Calculated properties

crystal	space group	case	method	remark	result
GaAl3P4	P-43m, cubic	B dopant on an Al site, ordered alloy, under the most favorable growth conditions for the defect, Δμ_B = -0.26 eV and Δμ_Al = -0.79 eV relative to the elemental phases	r2SCAN with HSE06 band edges	not checked against measurements	formation energy E_f of the defect with charge +2 for a Fermi level at the top of the valence band 2.00 eV; formation energy E_f of the defect with charge 0 for a Fermi level at the top of the valence band 1.38 eV; formation energy (EF = Eg/2) 1.38 eV
MgAl2O4 spinel	Fd-3m	Ru on Mg's site, with the pure elements as reservoirs	HSE06 hybrid DFT	a hybrid suits this metal reservoir poorly; not checked against measurements	formation energy E_f of the defect with charge -1 for a Fermi level at the top of the valence band 12.23 eV
Al7BN8	Cm	Na on Al's site, an ordered alloy, on the 4b site with 4 N neighbours at a mean 1.90 Å, in the growth that favours it most, with chemical potentials relative to the elements of -0.03 eV for Na and -2.23 eV for Al	r2SCAN with HSE06 band edges	a lower state may be missing; the host itself is unstable; the chemical potentials are unsure; not converged with the cell's size; not checked against measurements	formation energy E_f of the defect with charge -2 for a Fermi level at the top of the valence band 7.96 eV; formation energy (EF = Eg/2) 2.87 eV
MgZn7Se8	F-43m, cubic	Si dopant on a Zn site, ordered alloy, Wyckoff 24g, coordinated by 4 Se at an average distance of 2.46 Å, most favourable growth limit, chemical potentials relative to the elemental phases of 0 eV (Si) and -0.85 eV (Zn)	r2SCAN with HSE06 band edges	not checked against measurements	formation energy E_f of the defect with charge +2 for a Fermi level at the top of the valence band -1.21 eV; formation energy E_f of the defect with charge 0 for a Fermi level at the top of the valence band 2.27 eV
α-alumina	-	interstitial Ti atom, atoms exchanged with reservoirs of the pure elements	HSE06 hybrid DFT	a lower state may be missing; a hybrid suits this metal reservoir poorly; not checked against measurements	formation energy E_f of the defect with charge -2 for a Fermi level at the top of the valence band 24.75 eV; formation energy E_f of the defect with charge -4 for a Fermi level at the top of the valence band 40.63 eV
rhombohedral perovskite lanthanum aluminate	-	interstitial Au atom, atoms exchanged with reservoirs of the pure elements	HSE06 hybrid DFT	a lower state may be missing; the guest may have taken a host atom's site; not converged with the cell's size; not checked against measurements	formation energy E_f of the defect with charge -1 for a Fermi level at the top of the valence band 14.45 eV
hafnon (hafnium silicate)	-	interstitial Pt atom, best-case growth conditions for incorporation, μ_Pt = 0 eV with the elemental standard state as zero	r2SCAN with HSE06 band edges	a lower state may be missing; not checked against measurements	formation energy E_f of the defect with charge -4 for a Fermi level at the top of the valence band 29.74 eV; formation energy (EF = Eg/2) 6.59 eV
boron carbide (B4C)	Cm, monoclinic	interstitial K atom, best-case growth conditions for incorporation, μ_K = -0.59 eV with the elemental standard state as zero	r2SCAN with HSE06 band edges	a lower state may be missing; not checked against measurements	formation energy E_f of the defect with charge +1 for a Fermi level at the top of the valence band 8.90 eV; formation energy E_f of the defect with charge 0 for a Fermi level at the top of the valence band 11.50 eV; formation energy (EF = Eg/2) 10.80 eV
Mg3CdTe4	P-43m, cubic	Ag dopant on a Mg site, ordered alloy, under the most favorable growth conditions for the defect, Δμ_Ag = -0.08 eV and Δμ_Mg = -1.96 eV relative to the elemental phases	r2SCAN+rVV10 with HSE06 band edges + a polaron self-interaction correction	not checked against measurements	formation energy E_f of the defect with charge 0 for a Fermi level at the top of the valence band 0.90 eV
B-tantalum pentoxide	C2/c, monoclinic	Br dopant on an O site, 4e site, 2 × Ta at avg. 1.91 Å, all Δμ = 0 vs. the pure elements	HSE06 hybrid DFT	an unsure finite-size correction; not checked against measurements	formation energy E_f of the defect with charge +7 for a Fermi level at the top of the valence band -5.87 eV
alpha-bismuth selenide	-	interstitial Ta atom, best-case growth conditions for incorporation, μ_Ta = -1.35 eV with the elemental standard state as zero	r2SCAN+rVV10 with HSE06 band edges	a lower state may be missing; not checked against measurements	formation energy E_f of the defect with charge +4 for a Fermi level at the top of the valence band -0.26 eV; formation energy E_f of the defect with charge +3 for a Fermi level at the top of the valence band 0.40 eV
indium nitride (InN)	-	Fe dopant on an In site, growth conditions Δμ_Fe = -0.11 eV and Δμ_In = 0 eV, measured from the elemental solids or gases	r2SCAN with HSE06 band edges	an unsure finite-size correction; not checked against measurements	formation energy E_f of the defect with charge +3 for a Fermi level at the top of the valence band -0.05 eV; formation energy E_f of the defect with charge +2 for a Fermi level at the top of the valence band 0.03 eV; formation energy E_f of the defect with charge +1 for a Fermi level at the top of the valence band 0.22 eV; formation energy E_f of the defect with charge 0 for a Fermi level at the top of the valence band 0.66 eV; formation energy (EF = Eg/2) 0.56 eV
MgZnO2	Pmc21, orthorhombic	Gd dopant on a Zn site, ordered alloy, under the most favorable growth conditions for the defect, Δμ_Gd = -4.45 eV and Δμ_Zn = 0 eV relative to the elemental phases	r2SCAN with HSE06 band edges + a hydrogenic model with r2SCAN's band mass	the host itself is unstable; the chemical potentials are unsure; the guest's 4f shell is frozen; not checked against measurements	formation energy E_f of the defect with charge 0 for a Fermi level at the top of the valence band 1.98 eV
orthorhombic tantalum(V) nitride	-	interstitial Pd atom, μ_Pd − μ_Pd(elemental) = -0.16 eV	r2SCAN with HSE06 band edges	a lower state may be missing; not checked against measurements	formation energy E_f of the defect with charge +4 for a Fermi level at the top of the valence band -1.11 eV; formation energy E_f of the defect with charge +3 for a Fermi level at the top of the valence band -0.76 eV; formation energy E_f of the defect with charge +2 for a Fermi level at the top of the valence band -1.19 eV; formation energy E_f of the defect with charge +1 for a Fermi level at the top of the valence band 0.13 eV; formation energy E_f of the defect with charge 0 for a Fermi level at the top of the valence band 1.46 eV; formation energy (EF = Eg/2) 1.08 eV
cubic lanthanum oxide	-	interstitial Ta atom, best-case growth conditions for incorporation, μ_Ta = 0 eV with the elemental standard state as zero	r2SCAN with HSE06 band edges	a lower state may be missing; not checked against measurements	formation energy E_f of the defect with charge +3 for a Fermi level at the top of the valence band -6.41 eV; formation energy E_f of the defect with charge +2 for a Fermi level at the top of the valence band -3.03 eV; formation energy E_f of the defect with charge +1 for a Fermi level at the top of the valence band 0.97 eV; formation energy E_f of the defect with charge 0 for a Fermi level at the top of the valence band 5.17 eV; formation energy E_f of the defect with charge -1 for a Fermi level at the top of the valence band 9.55 eV
bromellite (beryllium oxide)	-	Ag dopant on a Be site, atoms exchanged with reservoirs of the pure elements	HSE06 hybrid DFT	not checked against measurements	formation energy E_f of the defect with charge -3 for a Fermi level at the top of the valence band 30.57 eV
tetragonal perovskite barium titanate	-	Mn dopant on a Ba site, at the chemical-potential limit giving the lowest formation energy, Δμ(Mn) = -1.56 eV, Δμ(Ba) = -4.28 eV (elemental references)	r2SCAN with HSE06 band edges	the perfect host is probably unstable at 0 K; not converged with the cell's size; not checked against measurements	formation energy E_f of the defect with charge +2 for a Fermi level at the top of the valence band -1.61 eV
Zn4SeS3	P-43m, cubic	Re dopant on a Zn site, ordered alloy, chemical potentials referenced to the elemental phases	HSE06 hybrid DFT	a hybrid suits this metal reservoir poorly; not checked against measurements	formation energy E_f of the defect with charge -1 for a Fermi level at the top of the valence band 7.49 eV
GaAlSb2	P-4m2, tetragonal	interstitial H atom, atomically ordered alloy, growth limit most favourable to defect formation, hydrogen chemical potential of -0.71 eV measured from the element	r2SCAN+rVV10 with HSE06 band edges	a lower state may be missing; not checked against measurements	formation energy E_f of the defect with charge +1 for a Fermi level at the top of the valence band 1.47 eV; formation energy E_f of the defect with charge 0 for a Fermi level at the top of the valence band 2.34 eV; formation energy E_f of the defect with charge -1 for a Fermi level at the top of the valence band 2.43 eV; formation energy (EF = Eg/2) 1.89 eV
silicon carbodiimide nitride (Si2CN4)	Aea2, orthorhombic	interstitial Co atom, atoms exchanged with reservoirs of the pure elements	HSE06 hybrid DFT	a lower state may be missing; a hybrid suits this metal reservoir poorly; not checked against measurements	formation energy E_f of the defect with charge -2 for a Fermi level at the top of the valence band 10.66 eV; formation energy E_f of the defect with charge -3 for a Fermi level at the top of the valence band 16.14 eV
zinc-blende ZnS	F-43m	Cu on Zn's site, in the growth that favours it most, with chemical potentials relative to the elements of -0.57 eV for Cu and -1.97 eV for Zn	r2SCAN with HSE06 band edges	not checked against measurements	formation energy E_f of the defect with charge -1 for a Fermi level at the top of the valence band 1.79 eV; formation energy (EF = Eg/2) 0.10 eV
MgZnSe2	P-4m2, tetragonal	Ni dopant on a Zn site, ordered alloy, under the most favorable growth conditions for the defect, Δμ_Ni = 0 eV and Δμ_Zn = -0.91 eV relative to the elemental phases	r2SCAN+rVV10 with HSE06 band edges	a lower state may be missing; not checked against measurements	formation energy E_f of the defect with charge +2 for a Fermi level at the top of the valence band 1.17 eV
InAl3P4	P-43m, cubic	S dopant on a P site, ordered alloy, under the most favorable growth conditions for the defect, Δμ_S = -1.44 eV and Δμ_P = -0.55 eV relative to the elemental phases	r2SCAN with HSE06 band edges	not checked against measurements	formation energy E_f of the defect with charge +1 for a Fermi level at the top of the valence band -0.91 eV; formation energy E_f of the defect with charge -1 for a Fermi level at the top of the valence band 4.25 eV; formation energy (EF = Eg/2) 0.29 eV
In3AlAs4	P-43m	Ca on Al's site, an ordered alloy, in the growth that favours it most, with chemical potentials relative to the elements of -2.58 eV for Ca and -1.17 eV for Al	r2SCAN+rVV10 with HSE06 band edges	not converged with the cell's size; not checked against measurements	formation energy E_f of the defect with charge -1 for a Fermi level at the top of the valence band 2.06 eV; formation energy (EF = Eg/2) 1.54 eV
ceria (CeO2)	Fm-3m, cubic	Pt dopant on a Ce site, at the chemical-potential limit giving the lowest formation energy, Δμ(Pt) = 0 eV, Δμ(Ce) = -8.97 eV (elemental references)	r2SCAN with HSE06 band edges	an unsure finite-size correction; not checked against measurements	formation energy E_f of the defect with charge +6 for a Fermi level at the top of the valence band -3.61 eV
stibnite antimony trisulfide	Pnma, orthorhombic	Bi dopant on a S site, at the 4c position, 3 × Sb at ⟨d⟩ = 2.75 Å, under the growth limit most favourable to the dopant (Δμ_Bi = -0.34 eV, Δμ_S = -0.53 eV, zero = pure element)	r2SCAN+rVV10 with HSE06 band edges	a lower state may be missing; not checked against measurements	formation energy E_f of the defect with charge +1 for a Fermi level at the top of the valence band 0.39 eV; formation energy E_f of the defect with charge 0 for a Fermi level at the top of the valence band 1.59 eV; formation energy (EF = Eg/2) 1.30 eV
orthorhombic perovskite lead zirconate	Pbam, orthorhombic	interstitial Ag atom, best-case growth conditions for incorporation, μ_Ag = 0 eV with the elemental standard state as zero	r2SCAN with HSE06 band edges	a lower state may be missing; not checked against measurements	formation energy E_f of the defect with charge +3 for a Fermi level at the top of the valence band -1.18 eV; formation energy E_f of the defect with charge +2 for a Fermi level at the top of the valence band -0.38 eV; formation energy E_f of the defect with charge +1 for a Fermi level at the top of the valence band 0.39 eV; formation energy E_f of the defect with charge 0 for a Fermi level at the top of the valence band 3.99 eV; formation energy E_f of the defect with charge -1 for a Fermi level at the top of the valence band 7.00 eV; formation energy (EF = Eg/2) 2.31 eV
rutile MgF2	P42/mnm	Rh on Mg's site, in the growth that favours it most, with chemical potentials relative to the elements of 0 eV for Rh and -6.68 eV for Mg	r2SCAN with HSE06 band edges	not checked against measurements	formation energy E_f of the defect with charge +1 for a Fermi level at the top of the valence band -3.57 eV; formation energy E_f of the defect with charge 0 for a Fermi level at the top of the valence band 1.12 eV; formation energy E_f of the defect with charge -1 for a Fermi level at the top of the valence band 7.78 eV; formation energy E_f of the defect with charge -2 for a Fermi level at the top of the valence band 17.87 eV; formation energy (EF = Eg/2) 1.12 eV
Ge4SeS3	P-1	I on Se's site, an ordered alloy, in the growth that favours it most, with chemical potentials relative to the elements of -1.06 eV for I and -0.48 eV for Se	r2SCAN+rVV10 with HSE06 band edges	not checked against measurements	formation energy E_f of the defect with charge +1 for a Fermi level at the top of the valence band 0.86 eV; formation energy (EF = Eg/2) 1.67 eV
germanium (Ge)	-	substitutional Ta, at the chemical-potential limit giving the lowest formation energy, Δμ(Ta) = -0.67 eV, Δμ(Ge) = 0 eV (elemental references)	r2SCAN with HSE06 band edges	an unsure finite-size correction; not checked against measurements	formation energy E_f of the defect with charge +1 for a Fermi level at the top of the valence band 3.76 eV; formation energy E_f of the defect with charge 0 for a Fermi level at the top of the valence band 3.71 eV
rutile tin dioxide	P42/mnm, tetragonal	Sr dopant on a Sn site, atoms exchanged with reservoirs of the pure elements	HSE06 hybrid DFT	not checked against measurements	formation energy E_f of the defect with charge 0 for a Fermi level at the top of the valence band 3.98 eV
YAG garnet	-	Nb dopant on an Al site, site 16a, first shell 6 × O at 1.92 Å on average, μi = μi(elemental)	HSE06 hybrid DFT	a hybrid suits this metal reservoir poorly; not checked against measurements	formation energy E_f of the defect with charge -2 for a Fermi level at the top of the valence band 15.33 eV